Co<sub>2</sub>La (space group P6/mmm, no. 191) by r2SCAN → formation enthalpy 0.0 eV/atom
C20H28Br2N8 (space group P-1) by r²SCAN+rVV10 → conduction-band density-of-states effective mass 2.7 m0, effective density of states for electrons at T = 300 K 1.1e+20 per cm³, CB1–CB2 separation 0.75 eV, effective mass of holes 3.8 m0, m*<sub>DOS</sub>,h 4.9 m0, effective density of states at the valence band edge at 300 K 2.7e+20 per cm³
Tl3PuSb2Te6 (space group C2/m) by r²SCAN+rVV10 → average Bader charge of Tl 0.45 e, average Bader charge of Pu 1.57 e, average Bader charge of Sb 0.68 e, average Bader charge of Te -0.71 e
K2NaSb (space group P63/mmc) by r²SCAN+rVV10 → electron effective mass 0.17 m0
Sn<sub>2</sub>YBa<sub>3</sub>O<sub>9</sub> (space group P-3m1, no. 164) by r2SCAN → product of resistivity and electron mean free path along the least favourable axis 49.8 ×10⁻¹⁶ Ω m², spin polarization P of the electric current -99 %
δ-Y<sub>2</sub>Si<sub>2</sub>O<sub>7</sub> (space group Pnma, no. 62) by r2SCAN → average Bader charge of Y 2.33 e, average Bader charge of Si 3.31 e, average Bader charge of O -1.61 e
LaBr<sub>2</sub>Cl (space group P2<sub>1</sub>/m, no. 11) by r²SCAN+rVV10 → splitting of the top two valence bands 0.06 eV
Ba6RhAgAu (space group P-31c) by r2SCAN → Ba 5p orbital occupancy per atom 6.0, E<sub>F</sub>-referenced center of mass of the occupied Ba 5p partial DOS -14.35 eV, Rh 4d orbital occupancy per atom 9.1, E<sub>F</sub>-referenced center of mass of the occupied Rh 4d partial DOS -1.85 eV, Ag 4d orbital occupancy per atom 9.9, E<sub>F</sub>-referenced center of mass of the occupied Ag 4d partial DOS -4.97 eV